| compound | symmetry | case | theory | result |
|---|---|---|---|---|
| Al2AsSb | R3m, #160 | - | PET-MAD-S 1.6 (machine-learned potential) | elastic constant C44 29.23 GPa |
| Ti2PbSrO6 | Pmm2, #25 | P = 16 GPa | PBE+U | theoretical smallest direct gap 2.707 eV |